Simulation summary

[HSE06 hybrid DFT] Zr2AlC MAX phase: bulk modulus B = 135 GPa